Simulation summary

compound  space group  system  method  remark  result
cubic HfFe$_2$Al  Fm$\bar{3}$m  +2% uniaxial strain along [110], other dimensions held  GGA-PBEsol  doubtful  energy relative to the unstrained cell 5.204 meV/atom
trigonal V$_2$MoO$_6$  P$\bar{3}$1m  +3.6% biaxial strain in the (0001) plane, other dimensions held  HSE06 hybrid DFT  -  magnetic moment 0.4 μB per atom
In5GaP4Sb2  Cm  -  GGA-PBEsol  -  formation energy -0.1 eV per atom
Ba2Mo3O8  C2/m  -  HSE06 hybrid DFT  -  largest spin moment on one atom 1.874 μB
orthorhombic BaRu$_2$Ga$_5$  Immm  on the lattice of BaCo2Ga5  r2SCAN meta-GGA  -  density of states within about 0.2 eV of the Fermi level 0.580 states/eV per atom
RbMgCrCl6  P312  spins alternating (10-10) planes  GGA-PBEsol  -  magnetic moment 0.0 μB per atom
cubic NbVCl$_6$  Fm$\bar{3}$m  -  r2SCAN meta-GGA  -  formation energy -1.4 eV per atom
tetragonal Hf$_5$MoIr$_4$  P4/mmm  -  HISS  -  theoretical band gap 0.0 eV
IrAl2BiO8  Cmmm  -  PBEsol+SOC  doubtful: so small a gap may close between the k-points  theoretical band gap 0.1 eV
trigonal Mn$_2$Rh$_3$Ge  P$\bar{3}$m1  at 9 GPa  GGA-PBEsol  -  magnetic moment 1.5 μB per atom
Y2CuPtGa4Al8  I4/mmm  -  r2SCAN meta-GGA  -  formation energy -0.6 eV per atom
orthorhombic Co$_3$Zn$_2$B$_2$  Cmmm  -  GGA-PBEsol  -  formation energy -0.2 eV per atom
Ti2CoAl5  C2/m  -  HISS  -  volume 15 Å³ per atom
RuIr4Ni5  P3m1  -  GGA-PBEsol  -  density of states within about 0.2 eV of the Fermi level 1.535 states/eV per atom; spin polarisation near the Fermi level -26.73 %; largest spin moment on one atom 0.684 μB
orthorhombic Ag$_2$InF$_5$  Cmcm  -  N12  -  electron effective mass 0.53 electron masses
monoclinic Ru$_5$Rh  C2/m  -2.4% biaxial strain in the (001) plane  r2SCAN meta-GGA  -  volume 13 Å³ per atom